DFT results

CrB-type SrSi by anisotropic Eliashberg theory in PBEsol => superconducting transition temperature from anisotropic Eliashberg theory 0.0 K
monoclinic K₃EuV₂O₈ (P2₁/m, monoclinic) by r2SCAN meta-GGA => bulk modulus K 47 GPa
orthorhombic Na₂LiInP₂ (Ibam, orthorhombic) by HSE06 hybrid DFT => net magnetization 0.00 Bohr magnetons per atom
monoclinic Ca₄Ta₂O₉ (P2₁/c, monoclinic) by HSE06, of the electrons alone, at long wavelengths => birefringence Δn 0.039, index of refraction (n) 1.940
monoclinic Sc₂Zr₃N₄ (C2/m, monoclinic) by r2SCAN meta-GGA => cell volume per atom 13.2 Å³ per atom
Mg5TeSe4 (I-4m2) by Boltzmann equation in r2SCAN+rVV10 => ratio of coherence conductivity κc to total lattice thermal conductivity κL at 300 K (BTE with the r2SCAN functional) 0.84 %, κph anisotropy ratio (max/min, 300 K, r2SCAN-BTE) 1.81, lattice thermal conductivity along the least conductive direction at 300 K (BTE, r2SCAN) 7.44 W m⁻¹ K⁻¹, mean fractional phonon linewidth ⟨Γ/ω⟩ at T = 300 K from vdW-corrected r²SCAN 0.7 %, κl,avg (300 K, phonon BTE, r2SCAN) 11.47 W m⁻¹ K⁻¹
ZrSiO3 (R-3), temperature: 300 by DFT (PBEsol) => lattice thermal conductivity along the most conductive direction at 300 K from the Boltzmann transport equation with PBEsol 7.24 W m⁻¹ K⁻¹, average lattice thermal conductivity of the isotopically pure crystal at 300 K (BTE, PBEsol) 7.27 W m⁻¹ K⁻¹, 4ph share of the total scattering rate of heat-carrying phonons in a PBEsol phonon BTE calculation at 300 K 4.4 %, MFP above which phonons contribute half of κL at 300 K from the Boltzmann transport equation with PBEsol 40.1 nm, lattice thermal conductivity along the a axis at 300 K from the Boltzmann transport equation with the PBEsol functional 7.24 W m⁻¹ K⁻¹, b-axis lattice thermal conductivity κ_lat at 300 K (PBEsol, phonon BTE) 7.24 W m⁻¹ K⁻¹
Ga4TeSe3 (P63mc) by Boltzmann equation in r2SCAN+rVV10 => ratio of coherence conductivity κc to total lattice thermal conductivity κL at 300 K (BTE with the r2SCAN functional) 0.00 %, κph anisotropy ratio (max/min, 300 K, r2SCAN-BTE) 21.83, lattice thermal conductivity along the least conductive direction at 300 K (BTE, r2SCAN) 0.82 W m⁻¹ K⁻¹, average phonon linewidth-to-frequency ratio at 300 K from the Boltzmann transport equation with r2SCAN 0.80 %, κl,avg (300 K, phonon BTE, r2SCAN) 12.19 W m⁻¹ K⁻¹, r²SCAN+rVV10 κl,avg at T = 300 K and grain size d = 20 nm 2.75 W m⁻¹ K⁻¹
BeGeAsP (Cc) by HSE06 hybrid DFT => lattice thermal conductivity along the a axis at 300 K from the Boltzmann transport equation with HSE06 51.92 W m⁻¹ K⁻¹, lattice thermal conductivity along the b axis at 300 K from the Boltzmann transport equation with HSE06 50.37 W m⁻¹ K⁻¹, component of the lattice thermal conductivity tensor along c at 300 K (DFT-HSE06, BTE) 55.40 W m⁻¹ K⁻¹, Λ50 at 300 K (phonon BTE, HSE06) 467.1 nm, isotopically pure mean κL at 300 K (HSE06, BTE) 57.41 W m⁻¹ K⁻¹, four-phonon scattering fraction for heat-carrying phonons at 300 K (BTE, HSE06) 5.3 %
tetragonal TaMn₃Ni₁₂ (P4/mmm, tetragonal), (114) surface plane by r2SCAN meta-GGA => WF 4.72 eV
monoclinic Pr₆Ni₂N (P2₁/c, monoclinic) by r2SCAN meta-GGA (remark: 4f moments left out) => net magnetization 0.00 Bohr magnetons per atom
CuCdAlS3 (Cm) by strained cells' levels (r2SCAN, without spin-orbit coupling) => CBM deformation potential E_def 5.1 eV